Task: estimate the SCAN result for orthorhombic ordered Ta1.5Nb1.5W (space group Imm2) (at 8 GPa).
Answer: mean density of states in a window of roughly ±0.2 eV centred on E_F 0.992 states/eV per atom

Task: estimate the r2SCAN+rVV10 result for tetragonal K5AgO2Se (space group P4/mmm) (uniaxial strain ε = -1% along [001]) (remark: doubtful).
Answer: hole eff. mass (directional harmonic avg.) 2.130 mₑ

Task: estimate the DFT (PBEsol) result for tetragonal Rb5AgO2Te (space group P4/mmm).
Answer: Hill shear modulus 9.57 GPa, Young's modulus (Voigt–Reuss–Hill average) 25.04 GPa, single-crystal elastic constant C11 39.29 GPa, single-crystal elastic constant C12 8.40 GPa and single-crystal elastic constant C13 13.72 GPa

Q: What does PET-OMat-S (machine-learned potential) give for SrGaTaO5 (space group C2/c) (+1.5% uniaxial strain along [010])?
A: The volume per atom is 14 Å³ per atom.

Task: estimate the hybrid DFT (HSE06) result for tetragonal CaHfN2 (space group P4/nmm).
Answer: theoretical band gap 2.9 eV

Task: estimate the DFT (r2SCAN) result for tetragonal Ta3Nb4Fe (space group P4/mmm) (ferromagnetically ordered).
Answer: mean density of states in a window of roughly ±0.4 eV centred on E_F 1.045 states/eV per atom, DOS spin polarization near E_F 1.35 % and max. atomic spin moment m_s 1.880 Bohr magnetons

Task: estimate the DFT (PBEsol) result for monoclinic CoCu2Al4 (space group C2/m).
Answer: mean density of states in a window of roughly ±0.2 eV centred on E_F 0.506 states/eV per atom

Task: estimate the HSE12 result for tetragonal CoRu2Ni2 (space group I4mm) (remark: doubtful).
Answer: magnetic moment per atom 1.5 μ_B/atom

Task: estimate the DFT (PBEsol) result for MgCd2ZnS4 (space group P-42m).
Answer: frequency of the lowest Γ-point optical mode (negative values denote imaginary frequencies) 55.99 cm⁻¹, ε_∞ (isotropic average) 5.619 and static refractive index n(0) averaged over directions 2.370

Task: estimate the PBEsol+DMFT result for monoclinic CoVRhSe4 (space group Cm).
Answer: largest screened d-shell local moment in the paramagnetic phase 1.388 Bohr magnetons and max. instantaneous d moment 2.165 Bohr magnetons

Q: What does DFT (PBEsol) give for orthorhombic MgMn2Hg2Te5 (space group Imm2)?
A: The magnetic moment per atom is 1.0 μ_B/atom.

Task: estimate the DFT (PBEsol) result for cubic LaZn3O4 (space group Pm-3n).
Answer: volume per atom 12 Å³ per atom